Calculated properties

| formula | symmetry | functional | electronic density of states near the Fermi level (within about 0.2 eV) [states/eV per atom] | isotropic shear modulus μ (Hill approximation) [GPa] | VRH-averaged elastic modulus E [GPa] | ħω_p (directional average) [eV] | product of resistivity and electron mean free path, averaged over directions [10⁻¹⁶ Ω m²] | VRH Poisson's ratio |
|---|---|---|---|---|---|---|---|---|
| MgY₃N | Pmmm | PBEsol | 0.785 | 38.74 | 96.18 | 3.098 | 18.58 | 0.241 |